Calculations on the neutral As vacancy (V_As) (site 2 of 2) in Al5P3As2 (space group Cm, No. 8) (30-atom cell, μi = μi(pure element)) with SevenNet-0 (machine-learned potential) yield an E_form of 3.15 eV.
With DFT-PBE, we obtain for the ε-tricopper antimonide (100) surface (d_slab = 8.6 Å) an electronic DOS in a window of about ±0.2 eV centered on the Fermi energy of 0.262 states/eV per atom.